First-principles data

Al₆La [Pm3̄m, no. 221] was studied in PBEsol+SOC, where its computed E_gap equals 0.00 eV.